SnGeSSe in P2<sub>1</sub>/m by rev-vdW-DF2 => electron effective mass m* 0.22 m_0
AlNbAs<sub>2</sub>Br<sub>2</sub> in Pm by optB88-vdW => electron effective mass m* 0.55 m_0